compound, symmetry, system, method, result
β-Ga2O3, -, "(Li_Ga–Si_Ga) defect complex, charge 0, spin 1/2, on the Ga site with 4 O at a mean 1.84 Å and the Ga site with 4 O at a mean 1.84 Å, about C1 symmetry, nucleus: Li with 4 O at 1.86 to 1.99 Å, part of the defect, 1.99 Å from the atom with the most spin", PBEsol on HSE06 geometries, ⁷Li Fermi contact coupling A_iso -2.46 MHz; dipolar HFCC A_dip of ⁷Li (A∥ = A_iso + 2A_dip) 1.77 MHz; quadrupole coupling constant χ(⁷Li) 0.16 MHz; spin-up minus spin-down electron count in the atom's Voronoi cell -0.003 electrons
wurtzite GaN, "P63mc, hexagonal", "(Ca_Ga–Li_Ga) defect complex, charge -2, spin 1/2, about Cs symmetry, nucleus: Li with 4 N at 1.99 to 2.07 Å, part of the defect, 2.07 Å from the atom with the most spin", DD-PBE0 on HSE06 geometries, ⁷Li Fermi contact coupling A_iso -3.57 MHz; dipolar HFCC A_dip of ⁷Li (A∥ = A_iso + 2A_dip) 2.57 MHz; quadrupole coupling constant χ(⁷Li) -0.17 MHz; spin-up minus spin-down electron count in the atom's Voronoi cell 0.003 electrons
InGaZnO4, "P2/m, monoclinic", "(Li_Zn–Mg_Zn) defect complex, Ga and Zn ordered in rows, charge +1, spin 1, about Cs symmetry, nucleus: Li with 4 O at 1.92 to 1.99 Å, part of the defect, 1.99 Å from the atom with the most spin", HSE06 hybrid DFT, ⁷Li Fermi contact coupling A_iso -3.32 MHz; dipolar HFCC A_dip of ⁷Li (A∥ = A_iso + 2A_dip) 1.26 MHz; quadrupole coupling constant χ(⁷Li) -0.16 MHz; spin-up minus spin-down electron count in the atom's Voronoi cell -0.009 electrons; N_s↑ − N_s↓ in the atom's PAW sphere -0.001 electrons; site-projected net spin of p character (PAW sphere) -0.002 electrons
wurtzite AlN, P63mc, "Li on Al's site next to O on N's site, charge 0, spin 1/2, about Cs symmetry, nucleus: Li with 3 N at 1.92 to 2.35 Å and 1 O at 2.03 Å, part of the defect, 2.35 Å from the atom with the most spin", DD-PBE0 on HSE06 geometries, ⁷Li Fermi contact coupling A_iso -8.13 MHz; dipolar HFCC A_dip of ⁷Li (A∥ = A_iso + 2A_dip) 2.68 MHz; spin-up minus spin-down electron count in the atom's Voronoi cell 0.023 electrons